Simulation summary

the surface dissociation step NH₂* + * → NH* + H* on N/Ti-terminated TiN(100) was studied in rev-vdW-DF2 (remark: not checked against measurements), where its energy change of the surface reaction, each species adsorbed on its own equals 1.20 eV.

Within r2SCAN meta-GGA, an O atom (bonded to 4 Zn; 2.81 Å from the defect) at an O vacancy holding two H (charge +2; as one H on metal and a hydroxyl; the missing O was bonded to 4 Zn; nearest metals Zn at 2.1 Å, Zn at 2.2 Å, Zn at 2.3 Å, Zn at 2.8 Å and Zn at 3.7 Å) in a-Ga-Zn-O (cation ratio Ga:Zn = 1:5) (remark: not checked against measurements; a learned potential made the glass; without the cell's charged background, about 0.2 eV higher per unit of positive charge; with the core hole its sign may differ) is found to have an O 1s XPS binding energy shift (initial-state approximation) referenced to the mean of all O sites in the defect-free film of 0.79 eV and an O 1s binding energy shift in the initial-state approximation, relative to the same atom without the defect of 0.62 eV.

Within transition-state theory on ωB97M-V//r²SCAN+rVV10, (dimethylamino)trimethylsilane adsorbed on hydroxylated monoclinic ZrO₂ (1̄11) surface with a bridging OH density of 4.5 nm⁻² (1.33 nm² cell) (remark: not checked against measurements; includes a rearrangement of the surface) is found to have an Arrhenius desorption activation energy of the intact molecule at 250 °C of 1.09 eV, a lg(k_des/s⁻¹), molecular desorption, T = 150 °C of 6.0, a lg(k_des/s⁻¹), molecular desorption, T = 250 °C of 8.5, a lg(k_des/s⁻¹), molecular desorption, T = 350 °C of 10.2 and a lg(k_des/s⁻¹), molecular desorption, T = 450 °C of 11.4.

the elementary step (CH₃)₂NNH₂* + * → CH₃N(CH₂)NH₂* + H* on Mo(110) was studied in rev-vdW-DF2 (remark: this method missed its lab check), where its energy barrier for the surface reaction from the adsorbed initial state equals 0.50 eV and its E_TS relative to the gas-phase reactant equals -1.28 eV.

Within r²SCAN+rVV10, SiH₄ adsorbed on the bare (0001) facet of Ti (coverage 0.84 per nm², reacted: split into SiH (on Ti) and 3 × H (on Ti), 3 Si-H bonds opened) (remark: the slab's magnetism is unchecked; the slab's magnetism is probably much exaggerated) is found to have a d_min(Si_ads-Ti_surf) of 2.53 Å and a d_min(H_ads-Ti_surf) of 1.96 Å.

Copper at the zinc position paired with fluorine at the oxygen position in wurtzite ZnO (charge +1, Cs symmetry, local vibrational mode: the highest of 2, in a phonon gap) was studied in r2SCAN meta-GGA, where its fraction of the mode's kinetic energy localized on the defect's F atom equals 0.84, its fraction of the mode's kinetic energy on a Zn atom 2.09 Å from the defect's F atom (larger fraction of 2 such atoms) equals 0.05, its mode KE fraction on one Zn at 2.09 Å from defect F (lower of 2 values) equals 0.05 and its polar angle θ of the displacement relative to c (defect F) equals 88 °.

The reaction O-Ru(C5H5)(CO)2* + H2O → O-Ru(OH)(CO)2* + CpH (co-reactant's ligand exchange; following O-H* + RuCpEt(CO)2 → O-Ru(C5H5)(CO)2* + C2H6; the grafted Ru is bonded to one O of the surface) on α-cristobalite SiO2(101) with 4.9 single silanols per nm² (1.63 nm² cell) was studied in transition-state theory on HSE06-D3(BJ)//r²SCAN+rVV10 (remark: r2SCAN+rVV10 missed its lab check on barriers; the products lie above the transition state), where its log10(rate/s⁻¹) per free site from the gas at 1 Torr, 100 °C equals -14.5, its log10(rate/s⁻¹) per free site from the gas at 1 Torr, 200 °C equals -11.0, its log10(rate/s⁻¹) per free site from the gas at 1 Torr, 300 °C equals -8.7, its log10(rate/s⁻¹) per free site from the gas at 1 Torr, 400 °C equals -7.1, its common logarithm of the rate constant in s⁻¹ for the adsorbed reactant to cross the barrier at 100 °C equals -11.2 and its common logarithm of the rate constant in s⁻¹ for the adsorbed reactant to cross the barrier at 200 °C equals -6.1.

the gas-phase ion-pair formation e⁻ + GaMe(NH2)2 → GaMe(NH2)⁺ + NH2⁻ + e⁻ was studied in B2GP-PLYP-D3(BJ)//ωB97X-D3(BJ) (remark: not checked against measurements), where its thermodynamic threshold (T = 0 K) equals 9.46 eV.

Within rev-vdW-DF2, Ni(CH3N(CH3)CH2C(CH3)O)(dmap) adsorbed on Ni-terminated δ-Ni2Si(100) (axes b < a < c) (dmap: 1-dimethylamino-2-propoxide) is found to have a net QTAIM charge on the adsorbate of -0.73 e, a Δφ on adsorption at 1.57 nm² per adsorbate of -1.44 eV and an upper end of the adsorbate's harmonic vibrational spectrum of 3084 cm^-1.

CuZr₂S₄ (space group Fd3̄m) (r2SCAN structure) was studied in HSE06 + Boltzmann transport with a constant relaxation time (remark: the same calculation in r2SCAN missed its lab check on Hall coefficients for a constant mean free path), where its normal Hall coefficient at 295 K (low field, negative for n-type conduction) equals -6.37 ×10⁻¹⁰ m³/C.

Within r²SCAN + T-matrix and Boltzmann transport, Hf on Ga's site in α-Ga2O3 (space group R-3c) (charge +1, no free-carrier scattering, 1e20 defects/cm³) (remark: this method missed its lab check on dopants that give free carriers; the defect's scattering is probably a little low) is found to have an average defect scattering rate of 1.5 THz phonons from the force-constant difference alone of 0.31 ns⁻¹, an average defect scattering rate of 2 THz phonons from the force-constant difference alone of 1.1 ns⁻¹, an average defect scattering rate of 3 THz phonons from the force-constant difference alone of 9.7 ns⁻¹, an average defect scattering rate of 4 THz phonons from the force-constant difference alone of 45 ns⁻¹, an average defect scattering rate of 6 THz phonons from the force-constant difference alone of 24 ns⁻¹ and an average defect scattering rate of 8 THz phonons from the force-constant difference alone of 74 ns⁻¹.

Within r²SCAN+rVV10, the reaction PH2* → PH* + H* (decomposition of an adsorbed fragment; the group's H moves to a surface Si atom that is two bonds from its site, and its P atom bonds to a surface Si atom that is two bonds from its site) at the two atoms of one dimer (Si-PH2 and Si-H) on otherwise clean Si(001)-(2×1) surface (2.36 nm² cell) (remark: this method missed its lab check on barriers; a bare dimer is flat rather than buckled in some state; a spin crossing wasn't calculated; its electronic state is in doubt) is found to have an E_a,rev of 1.34 eV.